Calculated properties

Crystal, System, Method, Remark, Result
"antipolar o-Hf0.5Zr0.5O2 (100) film (Pbca, freestanding, 7 cation layers thick)", "clean slab, Hf and Zr on alternating planes, indexed to a 10.0 × 5.2 × 5.1 Å bulk cell", one-shot HSE06 on r2SCAN+rVV10 orbitals and geometries, not checked against measurements; the k-mesh can miss a band edge, "higher of the two faces' vacuum levels minus the valence band edge energy 8.22 eV; ionisation potential referenced to the lower of the two faces' vacuum levels 8.08 eV; electron affinity χ on the side with the higher vacuum level 3.03 eV; electron affinity (E_vac − E_C), lower-E_vac surface 2.90 eV; theoretical bandgap energy (counting any surface states) 5.2 eV"
isolated slab with 8 metal-atom layers built from bulk P21/c HfO2 in the (011) orientation, adsorbate density 2 H2O/37 Å² on each face, r2SCAN+rVV10, the same calculation in HSE06 missed its lab check; sensitive to the arrangement of H; the k-mesh can miss a band edge, ionization energy from the bulk VBM averaged over both surfaces 6.78 eV
a free-standing (100) film of 6 cation layers cut from monoclinic (P21/c) ZrO2, with 4 H2O taken up on each face per 28 Å² cell, one-shot HSE06 on r2SCAN+rVV10 orbitals and geometries, this method missed its lab check; some molecules are loosely bound and turn easily; sensitive to the arrangement of H; the k-mesh can miss a band edge, bulk-based ionization potential (IP) of the surface with higher E_vac 8.50 eV; depth of the bulk valence band maximum below the lower of the two surface vacuum levels 8.41 eV